{"formula": "zincblende Si₀.₅Ge₀.₅", "case": "substitutional Cr impurity at the Si site (Cr(Si)), an ordered alloy, charge -1, spin 3/2, about C3v symmetry, nucleus: Ge with 3 Si at 2.36 to 2.37 Å and 1 Cr at 2.45 Å, 2.45 Å from the atom with the most spin", "xc": "DD-PBE0 on HSE06 geometries", "remark": "may be spin-contaminated; the isotropic part lacks core polarization", "isotropic ⁷³Ge hyperfine coupling a [MHz]": 14.1, "axial ⁷³Ge hyperfine coupling b (A∥ = a + 2b) [MHz]": 0.06}
{"formula": "diamond-cubic Ge", "case": "P–Bi defect pair (P(Ge)–Bi(Ge)), at the measured lattice, charge +1, spin 1/2, about Cs symmetry, nucleus: Ge with 4 Ge at 2.43 to 2.44 Å, 3.76 Å from the atom with the most spin, mean of 2 alike", "xc": "PBEsol on HSE06 geometries", "remark": "this charge is never the stable one; rough, as it's sensitive to the k-mesh; the isotropic part lacks core polarization", "isotropic ⁷³Ge hyperfine coupling a [MHz]": -11.9, "axial ⁷³Ge hyperfine coupling b (A∥ = a + 2b) [MHz]": -0.22}
{"formula": "rutile GeO₂", "case": "N–N defect pair (N(O)–N(O)), charge +1, spin 1/2, about C1 symmetry, nucleus: Ge with 4 O at 1.78 to 1.91 Å and 2 N at 1.92 Å, 1.92 Å from the atom with the most spin", "xc": "DFT-HSE06", "remark": "this charge is never the stable one; the isotropic part lacks core polarization", "isotropic ⁷³Ge hyperfine coupling a [MHz]": 15.7, "axial ⁷³Ge hyperfine coupling b (A∥ = a + 2b) [MHz]": -0.68}
{"formula": "wurtzite AlN", "sg": "P6₃mc", "case": "vacancy–Ge defect pair (v(N)–Ge(Al)), charge -3, spin 1/2, about Cs symmetry, nucleus: Ge with 3 Al at 2.34 to 2.37 Å, part of the defect and with the most spin", "xc": "DFT-HSE06", "remark": "the isotropic part lacks core polarization", "isotropic ⁷³Ge hyperfine coupling a [MHz]": -370, "axial ⁷³Ge hyperfine coupling b (A∥ = a + 2b) [MHz]": -15.5}